Calculated properties

formula; system; functional; remark; result
GaN(10-10) with all top-layer Ga capped by one F and all top-layer N by one H, plus 6.1 adsorbed HF per nm²; 0.99 nm² surface cell; r2SCAN+rVV10; a rebuilt layer, which a real surface needn't reach; "⟨q_Bader⟩ before modification, lifted surface Ga bonded to 3 added F 1.80 e; mean Bader charge of lifted surface Ga bonded to 3 F from the added atoms, after modification 2.15 e"
a rearranged form of bare β-Si3N4(0001), after adsorbing 6.0 HF per nm²; 1.50 nm² cell; r2SCAN+rVV10; a rebuilt layer, which a real surface needn't reach; "mean Bader charge before modification of surface N bonded to 1 H of the added atoms -2.34 e; mean net atomic charge (Bader) after modification, surface N with 1 added H neighbours -2.01 e; mean N–Si back-bond length before modification, for back bonds that stay intact, surface N bonded to 1 of the added H 1.745 angstrom; mean bond distance from surface N carrying 1 added H to its back-bonded Si neighbors, intact bonds, after modification 1.703 angstrom"
initially bare tetragonal SrTiO3(001), SrO-ended, after replacing 0.8 O per nm² by S; 1.21 nm² surface cell; r2SCAN+rVV10; -; "mean Bader charge before modification of surface Ti bonded to 1 S of the added atoms 2.32 e; mean net atomic charge (Bader) after modification, surface Ti with 1 added S neighbours 2.27 e; mean Ti–O back-bond length before modification, for back bonds that stay intact, surface Ti bonded to 1 of the added S 1.957 angstrom; mean bond distance from surface Ti carrying 1 added S to its back-bonded O neighbors, intact bonds, after modification 1.913 angstrom"
initially bare GaAs(110), after adsorbing 17.7 Br per nm²; 1.35 nm² cell; r2SCAN+rVV10; "a lower structure may exist; a rebuilt layer, which a real surface needn't reach"; "⟨q_Bader⟩ before modification, lifted surface As bonded to 1 added Br -0.71 e; mean Bader charge of lifted surface As bonded to 1 Br from the added atoms, after modification -0.05 e; mean interatomic distance r(As–Ga) in the unmodified structure for back bonds that remain intact when surface As binds 1 added Br and is lifted 2.471 angstrom; final mean length of the As–Ga back bonds that survive modification, for surface As lifted and bonded to 1 added Br 2.399 angstrom"